formula & space group & case & functional & remark & result \\
\hline
single Cu atom inserted into the a-Si:H network at 10 at.% H & - & charge q = +1, E_F − E_VBM = E_g/2, mean of the per-cell minimum-energy sites & r2SCAN & not checked against measurements; a learned potential made the glass; the glass settled further in some cells & solution energy (against bulk Cu) 0.14 eV; solution energy (against a free Cu atom) -3.76 eV \\
interstitial Au in amorphous As₂Se₃ & - & charge q = +1, E_F − E_VBM = E_g/2, mean of the per-cell minimum-energy sites & HSE06 on r2SCAN geometries & not checked against measurements; a learned potential made the glass; the guest binds to a flaw of the glass in some cells & solution energy (against a free Au atom) -2.73 eV \\
Mo (molybdenum) & Im-3m & Br interstitial defect, preferred site, Br with 5 neighboring Mo, host Mo displaced from regular lattice positions, Br referenced to gas-phase Br₂ & r2SCAN & not checked against measurements; the small cell strains the interstitial, raising its energy & solution energy (without zero-point energy) 8.63 eV; solution energy (with zero-point energy) 8.67 eV \\
MoSi₂ (molybdenum disilicide) & I4/mmm & Pt interstitial defect & RPBE on r2SCAN geometries & not checked against measurements; may not be converged with the cell's size & solution energy (against bulk Pt) 3.64 eV \\
interstitial Na in amorphous W₄N & - & initial guess: largest voids, structure relaxed, mean across sites & RPBE on r2SCAN geometries & not checked against measurements; a learned potential made the glass; the glass settled further at some sites & solution energy (against bulk Na) 2.84 eV \\
CuAl₂ (copper dialuminide) & I4/mcm & Br bound to the Cu vacancy, Br surrounded by 6 Al and 2 Cu, one Al transferred from the Al to the Cu sublattice, including the cost of creating the vacancy, Br from HBr decomposition with H₂ evolution, removed Cu relative to the pure element & RPBE on rescaled r2SCAN geometries & not checked against measurements & solution energy (without zero-point energy) 2.89 eV; solution energy (with zero-point energy from r2SCAN) 2.89 eV \\
densified a-SiO₂ & - & one Ne atom, most stable site in a single supercell, center 2.63 Å from the nearest unperturbed host atom, shortest guest–host distance d(Ne–O) = 2.71 Å & r2SCAN on r2SCAN+rVV10 geometries & not checked against measurements; the glass is a bond-switching model & solution energy (from the free gas, negative if bound) 0.05 eV \\
an extra Mo atom in amorphous SiO2 with one OH group to six Si & - & charge 0, mean over cells' lowest sites & r2SCAN & not checked against measurements; the glass is a bond-switching model & solution energy (against bulk Mo) 2.63 eV; solution energy (against a free Mo atom) -2.98 eV \\
amorphous SiOCN with 11% H (modelled as Si40O40N18C10H14) & - & one triplet O2 molecule, at one cell's lowest site, centred 2.92 Å from the nearest atom of the undisturbed glass, closest contact O to H 2.56 Å & r2SCAN on r2SCAN+rVV10 geometries & not checked against measurements; the glass is a bond-switching model; the search can miss sites where the gas takes an electron or reacts & solution energy (from the free gas, negative if bound) -0.12 eV \\
interstitial Cd in amorphous SiO₂ & - & charge q = +2, E_F − E_VBM = E_g/2, mean of the per-cell minimum-energy sites & r2SCAN+rVV10 on r2SCAN geometries & not checked against measurements; a learned potential made the glass & solution energy (against bulk Cd) 2.81 eV; solution energy (against a free Cd atom) 1.48 eV \\
TiN (titanium nitride) & Fm-3m & S bound to the N vacancy, S coordination: 6 Ti, incl. E_f(V_N) vs. elemental N, S source: H₂S, H₂ released & r2SCAN+rVV10 on rescaled r2SCAN geometries & not checked against measurements & solution energy (without zero-point energy) 3.57 eV; solution energy (with zero-point energy from r2SCAN) 3.51 eV \\
Ti₅Si₃ (pentatitanium trisilicide) & P6₃/mcm & substitutional Pt on the Si site, chemical potentials bounded by the elemental phases or spontaneous vacancy formation, competing compounds not considered & PBEsol on r2SCAN geometries & not checked against measurements; a lower electronic state may exist & solution energy (Ti-rich, Pt from bulk Pt) -1.58 eV; solution energy (Si-rich, Pt from bulk Pt) 0.65 eV \\
extra Sb atom in organosilicate glass (SiCOH) with CH₂ as a quarter of its bridges & - & charge q = -1, E_F − E_VBM = E_g/2, mean of the per-cell minimum-energy sites & PBEsol on r2SCAN geometries & not checked against measurements; the glass is a bond-switching model & solution energy (against bulk Sb) 3.42 eV; solution energy (against a free Sb atom) 0.32 eV \\
Al₃Sc (scandium trialuminide) & Pm-3m & substitutional W on the Al site & RPBE on r2SCAN geometries & not checked against measurements & solution energy (against bulk W and bulk Al) 1.22 eV \\
TaSi₂ (tantalum disilicide) & P6₂22 & Zn interstitial defect & r2SCAN & not checked against measurements & solution energy (against bulk Zn) 3.93 eV \\
NiAl (nickel monoaluminide) & Pm-3m & substitutional Sn on the Al site & RPBE on r2SCAN geometries & not checked against measurements & solution energy (against bulk Sn and bulk Al) 1.55 eV \\
TaB₂ (tantalum diboride) & P6/mmm & substitutional Co on the Ta site & r2SCAN & not checked against measurements; the ideal crystal is unstable in this method & solution energy (against bulk Co and bulk Ta) 1.16 eV \\
borosilicate glass with an atomic ratio B:Si = 4:15 (modeled as Si₃₀B₈O₇₂) & - & one Ar atom, most stable site in a single supercell, center 3.39 Å from the nearest unperturbed host atom, shortest guest–host distance d(Ar–O) = 3.41 Å & r2SCAN on r2SCAN+rVV10 geometries & not checked against measurements; the glass is a bond-switching model & solution energy (from the free gas, negative if bound) -0.09 eV \\
an extra Zn atom in amorphous SiO2 of low density & - & charge +2, Fermi level at mid-gap, mean over cells' lowest sites & r2SCAN+rVV10 on r2SCAN geometries & not checked against measurements; the glass is a bond-switching model & solution energy (against bulk Zn) 3.11 eV; solution energy (against a free Zn atom) 1.42 eV \\
interstitial Ir in amorphous HfSiO₄ & - & charge q = +3, E_F − E_VBM = E_g/2, mean of the per-cell minimum-energy sites & PBEsol on r2SCAN geometries & not checked against measurements; a learned potential made the glass & solution energy (against bulk Ir) 5.58 eV; solution energy (against a free Ir atom) -2.80 eV \\
interstitial Ru in amorphous Zr₂Al₂O₇ & - & charge q = +4, E_F − E_VBM = E_g/2, mean of the per-cell minimum-energy sites & HSE06 on r2SCAN geometries & not checked against measurements; a learned potential made the glass & solution energy (against a free Ru atom) -2.32 eV \\
TaC & Fm-3m & interstitial W & RPBE on r2SCAN geometries & not checked against measurements & solution energy (against bulk W) 11.22 eV \\
TiAl₃ (titanium trialuminide) & I4/mmm & F bound to the Al vacancy, lowest-energy V_Al site, F coordination: 2 Ti + 2 Al, incl. E_f(V_Al), μ_F from F₂(g), μ_Al from pure Al & PBEsol on rescaled r2SCAN geometries & not checked against measurements & solution energy (without zero-point energy) -0.54 eV; solution energy (with zero-point energy from r2SCAN) -0.53 eV \\
non-crystalline HfSiO₄ & - & one H2O molecule, most stable site in a single supercell, center 2.01 Å from the nearest unperturbed host atom, shortest guest–host distance d(H–O) = 1.41 Å & rev-vdW-DF2 on r2SCAN+rVV10 geometries & not checked against measurements; a learned potential made the glass; bonds of the glass change; for the intact gas, which may also react with the glass & solution energy (from the free gas, negative if bound) -1.13 eV \\
ZrN (zirconium nitride) & Fm-3m & Al interstitial defect & optB86b-vdW on r2SCAN geometries & not checked against measurements & solution energy (against bulk Al) 8.03 eV \\
IrAl intermetallic & Pm-3m & O interstitial defect, lowest-energy site, O coordinated by 2 Al and 2 Ir, O from H₂O with H₂ as by-product & RPBE on rescaled r2SCAN geometries & not checked against measurements; the real crystal is probably full of vacancies, unlike this ideal one & solution energy (without zero-point energy) 3.54 eV; solution energy (with zero-point energy from r2SCAN) 3.35 eV \\
non-crystalline Al₂SiO₅ & - & one H2O molecule, most stable site in a single supercell, center 2.35 Å from the nearest unperturbed host atom, shortest guest–host distance d(H–O) = 1.55 Å & r2SCAN+rVV10 & not checked against measurements; a learned potential made the glass; for the intact gas, which may also react with the glass & solution energy (from the free gas, negative if bound) -1.25 eV; zero-point correction to the solution energy 0.11 eV \\
TiC (titanium carbide) & Fm-3m & substitutional Ni on the C site & PBEsol on r2SCAN geometries & not checked against measurements & solution energy (against bulk Ni and diamond) 3.46 eV \\
ZrSi₂ (zirconium disilicide) & Cmcm & H interstitial defect, lowest-energy site, H referenced to gas-phase H₂ & RPBE on rescaled r2SCAN geometries & not checked against measurements & solution energy (without zero-point energy) 1.10 eV; solution energy (with zero-point energy from r2SCAN) 1.16 eV \\
interstitial V in amorphous Ru₅₀Ta₅₀ & - & initial guess: largest voids, structure relaxed, mean across sites & PBEsol on r2SCAN geometries & not checked against measurements; a learned potential made the glass & solution energy (against bulk V) 0.22 eV; solution energy at the easiest hop's saddle (against bulk V) 1.52 eV \\
non-crystalline Si₂N₂O & - & one H2O molecule, most stable site in a single supercell, center 2.23 Å from the nearest unperturbed host atom, shortest guest–host distance d(H–N) = 1.69 Å & rev-vdW-DF2 on r2SCAN+rVV10 geometries & not checked against measurements; a learned potential made the glass; for the intact gas, which may also react with the glass & solution energy (from the free gas, negative if bound) -0.63 eV \\
hydrogen-free a-SiOC containing 9 at.% carbon (Si₄₂C₁₀O₆₄ cell) & - & one Xe atom, most stable site in a single supercell, center 3.56 Å from the nearest unperturbed host atom, shortest guest–host distance d(Xe–O) = 3.57 Å & PBE0-D3(BJ) on r2SCAN+rVV10 geometries & not checked against measurements; the glass is a bond-switching model & solution energy (from the free gas, negative if bound) -0.44 eV \\